Computed values

compound & case & theory & remark & result \\
\hline
BuPO3H2 adsorbed on bare Cu2O(111) & associative (non-dissociative) adsorption at 0.81 nm⁻² & ωB97M-V//r2SCAN+rVV10 & not checked against measurements & adsorption energy (negative if bound) -2.77 eV \\
SiCl$_{4}$ on Si-terminated tetragonal WSi$_{2}$(112) & - & rev-vdW-DF2 & this method missed its lab check & adsorption energy (negative if bound) -0.41 eV; formation energy (against HCl(g), SiH4(g) and H2(g)) -3.57 eV \\
H$_{2}$O on chlorinated monoclinic HfO$_{2}$($\bar{1}$11) with 2.3 terminal and 6.9 bridging Cl per nm² & associative (non-dissociative) adsorption at 0.76 nm⁻² & RPA+rSE@PBEsol//r2SCAN+rVV10 & not checked against measurements & adsorption energy (negative if bound) -0.44 eV \\
EtCOOH adsorbed on bare CoSi2(111), ending in a Si-Co-Si trilayer & coverage 0.91 per nm², intact & r2SCAN+rVV10 & not checked against measurements; at best metastable, as a reacted form is lower in r2SCAN+rVV10 & adsorption energy (negative if bound) -1.10 eV \\
H$_{2}$ coadsorbed with acac on Ru(0001) (acac preadsorbed at 2.5 nm⁻²) & 1.59 nm² cell, acac: acetylacetonate & r2SCAN+rVV10//rev-vdW-DF2 & the same calculation in rev-vdW-DF2 missed its lab check on clean surfaces & adsorption energy (negative if bound) -0.57 eV \\
HCl adsorbed on Si-terminated C54 TiSi$_{2}$(111) with 8.8 × 10¹⁴ atoms/cm² of predeposited Si & surface cell area 1.36 nm² & r2SCAN+rVV10//rev-vdW-DF2 & the same calculation in rev-vdW-DF2 missed its lab check on clean surfaces & adsorption energy (negative if bound) -0.24 eV; change in adsorption energy from the clean surface (positive if weaker) -0.02 eV \\
BH$_{3}$ on Cl-precovered Rh(111) (6.0 Cl/nm²) & surface cell area 1.01 nm² & optB88-vdW//rev-vdW-DF2 & the same calculation in rev-vdW-DF2 missed its lab check on clean surfaces & adsorption energy (negative if bound) -1.87 eV; change in adsorption energy from the clean surface (positive if weaker) 0.57 eV \\
Hf(OEt)4 adsorbed on hydroxylated α-Al2O3(0001), with 15.3 bridging OH per nm² & associative (non-dissociative) adsorption at 0.73 nm⁻² & ωB97M-V//r2SCAN+rVV10 & not checked against measurements; counts from the monomer, though the vapour can be largely dimers & adsorption energy (negative if bound) -2.07 eV \\
iPrOH adsorbed on bare β-Ga2O3(010) & associative (non-dissociative) adsorption at 0.73 nm⁻² & ωB97M-V//r2SCAN+rVV10 & the surface is metastable, as it has a lower form & adsorption energy (negative if bound) -2.07 eV \\
adsorbed RuO$_{4}$ on clean InP(110) & associative (non-dissociative) adsorption at 0.68 nm⁻² & rev-vdW-DF2//r2SCAN+rVV10 & the same calculation in r2SCAN+rVV10 missed its lab check; partly dissociated, with a bond stretched by over 18%; at best metastable, as a reacted form is lower in r2SCAN+rVV10 & adsorption energy (negative if bound) -2.21 eV \\
HCl adsorbed on β-Si3N4(0001) with 6.0 OH and 6.0 NH per nm² & coverage 0.67 per nm², intact & ωB97M-V//r2SCAN+rVV10 & not checked against measurements; the surface is metastable, as it has a lower form & adsorption energy (negative if bound) -0.28 eV \\
CH$_{3}$/IrSi(011), Si-terminated, axes b < a < c & - & r2SCAN+rVV10//rev-vdW-DF2 & the same calculation in rev-vdW-DF2 missed its lab check & adsorption energy (negative if bound) -2.71 eV; formation energy (against CH4(g) and H2(g)) -0.37 eV \\